Computed values

single Ru impurity in phosphosilicate glass at 1 P : 8 Si, charge -1, mean over cells' lowest sites / DFT-r2SCAN (remark: this method missed its lab check; the glass is a bond-switching model) / separation of the ruthenium atom from its closest neighbor: 1.99 Å
Ta (space group No. 229), substitutional Ru on the Ta site at the 1/2⟨111⟩ edge dislocation, Burgers vector 1/2⟨111⟩, line along ⟨112⟩, glide plane (110), one defect per 8.0 Å of line / DFT-PBEsol / distance between Ru and its closest neighboring atom at the core: 2.49 Å / Löwdin atomic charge of Ru at the dislocation core: 0.17 e / distance of the lowest-energy site from the dislocation core centre: 1.9 Å / excess Voronoi volume of the lowest-energy site, evaluated in the undecorated dislocation core: -3.3 %
extra Ru atom in organosilicate glass (SiCOH) whose bridges are one-quarter CH<sub>2</sub>, charge -1, mean over cells' lowest sites / DFT-r2SCAN (remark: this method missed its lab check; the glass is a bond-switching model) / separation of the ruthenium atom from its closest neighbor: 1.73 Å
extra Ru atom in organosilicate glass (SiCOH) with one methyl group to three Si, charge -1, mean over cells' lowest sites / DFT-r2SCAN (remark: this method missed its lab check; the glass is a bond-switching model) / separation of the ruthenium atom from its closest neighbor: 1.73 Å
an extra Ru atom in amorphous Y2Si2O7, charge 0, mean over cells' lowest sites / DFT-r2SCAN (remark: this method missed its lab check; a learned potential made the glass) / separation of the ruthenium atom from its closest neighbor: 2.08 Å
amorphous HfSiO<sub>4</sub> with one added Ru atom, charge +4, mean over cells' lowest sites / DFT-r2SCAN (remark: this method missed its lab check; a learned potential made the glass) / separation of the ruthenium atom from its closest neighbor: 1.85 Å
extra ruthenium atom in organosilicate glass (SiCOH) in which every Si bears one methyl group, charge +1, mean over cells' lowest sites / DFT-r2SCAN (remark: this method missed its lab check; the glass is a bond-switching model) / separation of the ruthenium atom from its closest neighbor: 1.83 Å
added Ru atom in borophosphosilicate glass, 3 B + 2 P per 14 Si, charge +2, mean over cells' lowest sites / DFT-r2SCAN (remark: this method missed its lab check; the glass is a bond-switching model) / separation of the ruthenium atom from its closest neighbor: 2.08 Å
amorphous Zn<sub>2</sub>SiO<sub>4</sub> with one added Ru atom, charge -1, mean over cells' lowest sites / DFT-r2SCAN (remark: this method missed its lab check; a learned potential made the glass; charge or spin leaves the guest in some cells) / separation of the ruthenium atom from its closest neighbor: 1.99 Å
amorphous Si<sub>3</sub>N<sub>4</sub> with one added Ru atom, charge 0, mean over cells' lowest sites / DFT-r2SCAN (remark: this method missed its lab check; a learned potential made the glass; the guest binds to a flaw of the glass in some cells) / separation of the ruthenium atom from its closest neighbor: 2.09 Å
amorphous TiO<sub>2</sub> with one added Ru atom, charge +3, mean over cells' lowest sites / DFT-r2SCAN (remark: this method missed its lab check; a learned potential made the glass) / separation of the ruthenium atom from its closest neighbor: 1.96 Å
Al (space group No. 225), substitutional Ru on the Al site at the 1/2⟨110⟩ edge dislocation, Burgers vector 1/2⟨110⟩, line along ⟨112⟩, glide plane (111), one defect per 9.8 Å of line / DFT-PBEsol / d<sub>NN</sub>(Ru) in the bulk: 2.75 Å / Löwdin charge of Ru in the bulk: 0.21 e
Ir (space group No. 225), substitutional Ru on the Ir site at the 1/2⟨110⟩ edge dislocation, Burgers vector 1/2⟨110⟩, line along ⟨112⟩, glide plane (111), one defect per 9.4 Å of line / DFT-PBEsol / distance between Ru and its closest neighboring atom at the core: 2.59 Å / Löwdin atomic charge of Ru at the dislocation core: 0.11 e / distance of the lowest-energy site from the dislocation core centre: 4.9 Å / excess Voronoi volume of the lowest-energy site, evaluated in the undecorated dislocation core: -3.4 %
W (space group No. 229), Ru solute substituting for W at the screw dislocation with Burgers vector 1/2⟨111⟩, Burgers vector 1/2⟨111⟩, line along ⟨111⟩, one defect per 8.2 Å of line / DFT-PBEsol / d<sub>NN</sub>(Ru) in the bulk: 2.74 Å / Löwdin charge of Ru in the bulk: 0.20 e
amorphous AlN with one added Ru atom, charge +1, mean over cells' lowest sites / DFT-r2SCAN (remark: this method missed its lab check; a learned potential made the glass) / separation of the ruthenium atom from its closest neighbor: 1.97 Å
amorphous Al<sub>2</sub>SiO<sub>5</sub> with one added Ru atom, charge +1, mean over cells' lowest sites / DFT-r2SCAN (remark: this method missed its lab check; a learned potential made the glass) / separation of the ruthenium atom from its closest neighbor: 2.19 Å
amorphous ZrO<sub>2</sub> with one added Ru atom, charge -1, mean over cells' lowest sites / DFT-r2SCAN (remark: this method missed its lab check; a learned potential made the glass) / separation of the ruthenium atom from its closest neighbor: 2.08 Å